r²SCAN gives TlZnPdF6 [Imma] a site-averaged Pd spin moment (incl. induced contributions) of 1 μ_B.
r²SCAN predicts that HfCu$_{2}$Zn$_{10}$ [#69] (remark: metallic, and in good metals electrons carry most of the heat) has a B/G ratio of 1.82, a longitudinal sound velocity of 4.80 km s⁻¹, a v$_{t}$ of 2.70 km s⁻¹, a Debye sound velocity v$_{D}$ of 3.01 km s⁻¹, a θ$_{D}$ of 371 K and a minimum lattice thermal conductivity of 0.98 W m⁻¹ K⁻¹.
HSE06 predicts that BaSiO$_{3}$ (barium metasilicate) [#2] has a theoretical minimum vertical gap between the valence and conduction bands of 5.94 eV and a bandgap calculated with spin–orbit coupling (SOC) of 5.94 eV.
r²SCAN gives Cu5AuGe [Cmmm] an electronic density of states N(E$_{F}$) with SO coupling of 0.37 per eV per atom.
r²SCAN+U gives Li$_{4}$CoMnO$_{6}$ [#5] a mean Bader charge on lithium atoms of 0.90 e, a mean Bader charge on cobalt atoms of 1.66 e, a mean Bader charge on manganese atoms of 1.99 e and a mean Bader charge on oxygen atoms of -1.21 e.
r²SCAN predicts that ordered Sn$_{0.25}$Ge$_{0.25}$Si$_{0.5}$ [#122] has a ∂E$_{g}$/∂p of -17.4 meV/GPa, a theoretical band-gap deformation potential dE_g/d ln V of 1.27 eV, a theoretical V(∂E$_{g}$^dir/∂V) of 1.37 eV and a bulk modulus B of 72.8 GPa.
r²SCAN predicts that Fr$_{2}$PdF$_{4}$ [#123] has an energy above the hull (EAH) of 0.0 meV/atom, a ρ of 5.69 g/cm^3 and an E$_{form}$ (SOC) of -2.332 eV atom⁻¹.
HSE06 gives alpha-KMo$_{2}$O$_{2}$(PO$_{4}$)(P$_{2}$O$_{7}$) a theoretical bandgap energy of 3.04 eV.
r²SCAN+U gives Sr2FeInO5 [Cmc21] an elastic shear modulus of 56.4 GPa, a tensile modulus of 144 GPa, a Poisson ratio of 0.28, a ρ of 5.72 g/cm^3, a bulk modulus B of 105 GPa and an A$_{U}$ of 0.25.
r²SCAN+rVV10 gives Li2ThBr6 (lithium thorium bromide) [P-31m, trigonal] a formation energy of -1.85 eV atom⁻¹.
r²SCAN+rVV10 gives ThNBr [P4/nmm] a m$_{e}$* (DOS) of 0.72 m₀, an electron effective density of states (Nc) at 300 K of 1.5e+19 cm⁻³, an energy separation to the next conduction band of 0.89 eV, a m$_{h}$ of 1.2 m₀, a valence-band density-of-states effective mass of 6.0 m₀ and a valence-band effective DOS at 300 K of 3.7e+20 cm⁻³.
HSE06 predicts that K$_{2}$Zn(SeO$_{3}$)$_{2}$ [#166] has a theoretical bandgap energy of 5.96 eV.
r²SCAN+rVV10 predicts that PbInCl3 [R-3] has an average electron effective mass of 1.40 m₀.
r²SCAN+U predicts that K$_{2}$LiCoF$_{6}$ [#71] has a B/G ratio of 2.27, a longitudinal sound velocity of 5.09 km s⁻¹, a v$_{t}$ of 2.68 km s⁻¹, a Debye sound velocity v$_{D}$ of 3.00 km s⁻¹, a θ$_{D}$ of 384 K and a minimum lattice thermal conductivity of 1.1 W m⁻¹ K⁻¹.
r²SCAN predicts that TiAuSi [#62] has a reflectivity (450 nm) of 48 %, a reflectivity (550 nm) of 48 %, a reflectivity (633 nm) of 51 % and a reflectivity (650 nm) of 52 %.
r²SCAN gives Al$_{2}$CO (aluminium monoxycarbide) [#33] a r2SCAN E$_{g}$ w/o SOC of 3.34 eV.